With DFT-LDA, we obtain for the (100) surface of BaMgPtGe2 (I-4m2) (8.8 Å film) a vacuum work function of 3.51 eV. With HSE06 hybrid DFT, we obtain for the (010) surface of Au3GaSn (P21/m) (4.2 Å film) a vacuum work function of 4.45 eV. Calculations on RhPt₃ (I4/mmm, No. 139) with r2SCAN meta-GGA yield a lattice parameter a of 3.904 angstrom, a cell parameter along the c axis of 7.821 angstrom, a calculated density of 19.18 g cm⁻³, a mean nearest-neighbor separation of 2.760 angstrom and a shortest interatomic distance of 2.760 angstrom. Calculations on GdRuO₄ (P2₁/c, No. 14) with GGA-PBEsol (remark: not the ground state) yield a lattice parameter a of 7.513 angstrom, a b of 5.295 angstrom, a cell parameter along the c axis of 7.338 angstrom, a calculated density of 7.449 g cm⁻³, a mean nearest-neighbor separation of 1.977 angstrom and a lattice parameter β (conventional cell) of 100.1 °. With HSE06 hybrid DFT, we obtain for BaZrPd₂Sb₂ (112̄0) (P3̄m1, No. 164) (4.6 Å slab) a computed bandgap energy of 0.85 eV. With GGA-PBEsol, we obtain for a neutral Pt vacancy (next to 6 Al, 4 Nb and 2 Pt) in NbMoPt2Al4 (Pmm2) (32-atom cell) a density of states within about 0.4 eV of the Fermi energy of 0.571 states/eV per atom. With optPBE-vdW, we obtain for copper incorporated on the iridium sublattice in MgIrGe (P4/nmm, No. 129) (substitution level 1/8) (remark: doubtful: it includes the strain energy of another functional's geometry) a substitution energy of 1.16 eV. With MACE-MPA-0 (machine-learned potential), we obtain for germanium incorporated on the phosphorus sublattice (next to 2 Al and 2 Ga) in ordered Ga₀.₂₅Al₀.₇₅P₀.₅Sb₀.₅ (Cm, No. 8) (substitution level 1/12) a substitution energy of 1.23 eV. Calculations on AuCoO2 (R-3m) with B3LYP yield a computed largest energy gap near the Fermi level of 1.733 eV and a computed energy separation between the highest filled and lowest empty states of 1.733 eV. Calculations on BaIrGe (100) (P4/nmm, No. 129) (10.5 Å slab) with HISS+SOC yield a vacuum work function of 2.57 eV. Calculations on NbCrB8 (C2/m) with r2SCAN meta-GGA yield a volume of 8.3 Å^3/atom. With r2SCAN meta-GGA, we obtain for ScZr₃Cu₄ (110) (P4/mmm, No. 123) (9.1 Å slab) a mean nearest-neighbor separation of 2.653 angstrom, a film thickness measured between the outermost atomic centers of 7.344 angstrom and a shortest interatomic distance of 2.630 angstrom.